First-principles data

molybdenum telluride (MoTe) in P6/m, non-spin-polarized | DFT (r2SCAN) | computed electronic band gap: 0.0 eV
Ta4Nb2RhSe2 in I4/mmm | rev-vdW-DF2 | computed electronic band gap: 0.0 eV